{"formula": "MgBeSn₂P₄", "sg": "I4̄, no. 82", "case": "Li at the Be position, in the growth limit that most favours this defect", "xc": "r2SCAN with HSE06 band edges", "formation energy in the 0 charge state with the Fermi level at the valence band maximum [eV]": 1.54, "formation energy in the -1 charge state with the Fermi level at the valence band maximum [eV]": 1.60}
{"formula": "Pr₂(HPO₃)₃·H₂O", "sg": "P2₁/c, no. 14", "case": "F at the O position, 4e site (0.34, 0.12, 0.8), in equilibrium with the decomposition products of the host", "xc": "r2SCAN with HSE06 band edges", "formation energy in the +1 charge state with the Fermi level at the valence band maximum [eV]": -3.10, "formation energy in the -1 charge state with the Fermi level at the valence band maximum [eV]": 4.87}
{"formula": "MgBe2Te3", "sg": "Cc", "case": "Mg vacancy, in the growth that favours it most", "xc": "r2SCAN+rVV10 with HSE06 band edges", "remark": "further charges may be stable", "formation energy in the -1 charge state with the Fermi level at the valence band maximum [eV]": 2.15, "formation energy in the -2 charge state with the Fermi level at the valence band maximum [eV]": 3.43}
{"formula": "PbTeO3", "sg": "P41", "case": "interstitial O, in the growth that favours it most", "xc": "r2SCAN with HSE06 band edges", "remark": "further charges may be stable", "formation energy in the +2 charge state with the Fermi level at the valence band maximum [eV]": -0.36, "formation energy in the +1 charge state with the Fermi level at the valence band maximum [eV]": 0.38, "formation energy in the 0 charge state with the Fermi level at the valence band maximum [eV]": 0.95, "formation energy in the -1 charge state with the Fermi level at the valence band maximum [eV]": 3.50, "formation energy in the -2 charge state with the Fermi level at the valence band maximum [eV]": 5.59}
{"formula": "BaTaF7", "sg": "Pa-3", "case": "S on F's site, site 24d at 0.05 0.12 0.26, in the growth that favours it most", "xc": "r2SCAN with HSE06 band edges", "remark": "further charges may be stable", "formation energy in the +3 charge state with the Fermi level at the valence band maximum [eV]": -7.36, "formation energy in the +2 charge state with the Fermi level at the valence band maximum [eV]": -3.76, "formation energy in the +1 charge state with the Fermi level at the valence band maximum [eV]": -1.09, "formation energy in the 0 charge state with the Fermi level at the valence band maximum [eV]": 2.64, "formation energy in the -1 charge state with the Fermi level at the valence band maximum [eV]": 7.50}
{"formula": "trirutile-type Bi₂MgO₆", "case": "Bi vacancy, in equilibrium with the host's decomposition products", "xc": "r2SCAN with HSE06 band edges", "remark": "further charges may be stable", "formation energy in the +3 charge state with the Fermi level at the valence band maximum [eV]": 1.71, "formation energy in the +2 charge state with the Fermi level at the valence band maximum [eV]": 1.71}
{"formula": "2H-BaNiO₃", "sg": "P6₃/mmc, no. 194", "case": "C at the O position, in the growth limit that most favours this defect", "xc": "r2SCAN with HSE06 band edges", "formation energy in the +2 charge state with the Fermi level at the valence band maximum [eV]": 4.47, "formation energy in the +1 charge state with the Fermi level at the valence band maximum [eV]": 3.49}
{"formula": "AgMg₂InSe₄", "sg": "I4̄2m, no. 121", "case": "In vacancy, in the growth limit that most favours this defect", "xc": "r2SCAN+rVV10 with HSE06 band edges", "remark": "further charges may be stable", "formation energy in the +3 charge state with the Fermi level at the valence band maximum [eV]": 1.98, "formation energy in the +2 charge state with the Fermi level at the valence band maximum [eV]": 1.84, "formation energy in the +1 charge state with the Fermi level at the valence band maximum [eV]": 2.26, "formation energy in the 0 charge state with the Fermi level at the valence band maximum [eV]": 2.82, "formation energy in the -1 charge state with the Fermi level at the valence band maximum [eV]": 4.02, "formation energy in the -2 charge state with the Fermi level at the valence band maximum [eV]": 5.39}
{"formula": "CaMgSi", "sg": "Pnma, no. 62", "case": "N at the Si position, in the growth limit that most favours this defect", "xc": "r2SCAN with HSE06 band edges", "formation energy in the +1 charge state with the Fermi level at the valence band maximum [eV]": 1.72, "formation energy in the 0 charge state with the Fermi level at the valence band maximum [eV]": 1.80, "formation energy in the -1 charge state with the Fermi level at the valence band maximum [eV]": 2.36}
{"formula": "chalcopyrite CuGaS2", "sg": "I-42d", "case": "Mg on Ga's site, in the growth that favours it most", "xc": "r2SCAN with HSE06 band edges", "formation energy in the 0 charge state with the Fermi level at the valence band maximum [eV]": 0.97, "formation energy in the -1 charge state with the Fermi level at the valence band maximum [eV]": 1.06}
{"formula": "sulvanite-type Cu₃VTe₄", "case": "Si at the vanadium position, in the growth limit that most favours this defect", "xc": "r2SCAN+rVV10 with HSE06 band edges", "formation energy in the 0 charge state with the Fermi level at the valence band maximum [eV]": 1.33, "formation energy in the -1 charge state with the Fermi level at the valence band maximum [eV]": 1.42}
{"formula": "NaDySe₂", "sg": "R3̄m, no. 166", "case": "interstitial H, in the growth limit that most favours this defect", "xc": "r2SCAN+rVV10 with HSE06 band edges", "formation energy in the +1 charge state with the Fermi level at the valence band maximum [eV]": 0.71, "formation energy in the -1 charge state with the Fermi level at the valence band maximum [eV]": 3.53}